{"formula": "triclinic Ag16Al15SbSe8S24", "sg": "P1", "xc": "r²SCANh", "V/N [A^3/atom]": 22.2}